First-principles data

PET-OMat-S (machine-learned potential) gives Ta₃Mo₂CrN₆ (space group C2/m) (remark: without LO-TO splitting) a highest optical phonon frequency at Γ of 621 1/cm.